Formula, Symmetry, System, Method, Distance between C and its closest neighboring atom at the core [angstrom], net charge of C at the dislocation core from Löwdin population analysis [e], "Distance r from the core center, most stable site [angstrom]", Excess Voronoi volume of its most stable site in the clean dislocation core [%]
copper, Fm-3m, "interstitial carbon atom at the 1/2⟨110⟩ edge dislocation, Burgers vector 1/2⟨110⟩, line along ⟨112⟩, glide plane (111), one defect per 8.7 Å of line", PBEsol, 1.89, -1.38, 5.8, 4.5